{"compound": "gas-phase proton-transfer reaction Mo(CH2CHCH2)4 + HI → Mo(CH2CHCH2)3I + CH3CHCH2", "method": "transition-state theory with Eckart tunneling on PBE0-D3(BJ)//ωB97X-D3(BJ)", "remark": "the same calculation in ωB97M-V missed its lab check on rates", "log₁₀[k_∞(100 °C)/(cm³ molec⁻¹ s⁻¹)]": -17.8, "log₁₀[k_∞(200 °C)/(cm³ molec⁻¹ s⁻¹)]": -16.8, "log₁₀[k_∞(300 °C)/(cm³ molec⁻¹ s⁻¹)]": -16.1, "log₁₀[k_∞(400 °C)/(cm³ molec⁻¹ s⁻¹)]": -15.6}
{"compound": "monoclinic zirconia", "system": "(Al(Zr)–N(O)) defect complex, charge +3, spin 1/2, on the O site with 3 Zr at a mean 2.09 Å, about C1 symmetry, nucleus: O with 1 Al at 1.84 Å and 3 Zr at 2.21 to 2.28 Å, 2.63 Å from the atom with the most spin", "method": "DD-PBE0 on HSE06 geometries", "¹⁷O Fermi contact term [MHz]": -2.65, "electron–nuclear dipolar coupling constant T for ¹⁷O (A∥ = A_iso + 2T) [MHz]": -2.21, "atomic spin population (Voronoi partitioning) [electrons]": 0.012}
{"compound": "adlayer of EtCp on Ir(100)", "system": "surface cell area 1.19 nm²", "method": "rev-vdW-DF2", "remark": "not checked against measurements", "E_form per adsorbate (mean, 0.8 nm⁻², reference states CH4(g), H2(g)) [eV]": 3.89, "E_form per adsorbate (mean, 1.7 nm⁻², reference states CH4(g), H2(g)) [eV]": 3.95, "E_form per adsorbate (mean, 2.5 nm⁻², reference states CH4(g), H2(g)) [eV]": 4.13, "E_form per adsorbate (mean, 3.4 nm⁻², reference states CH4(g), H2(g)) [eV]": 4.46}
{"compound": "amorphous oxide of Ga and Zn in the atomic ratio 5:1", "system": "O atom (bonded to 3 Ga and 1 Zn; 2.39 Å from the defect) at an O vacancy holding one H (charge +1; as H on metal; the missing O was bonded to 3 Ga; nearest metals Ga at 1.7 Å, Ga at 2.7 Å, Ga at 2.8 Å, Ga at 3.1 Å and Ga at 3.4 Å)", "method": "r²SCAN", "remark": "such values missed their lab check; a learned potential made the glass", "¹⁷O C_Q [MHz]": 4.56, "asymmetry parameter of the nuclear quadrupole interaction": 0.48}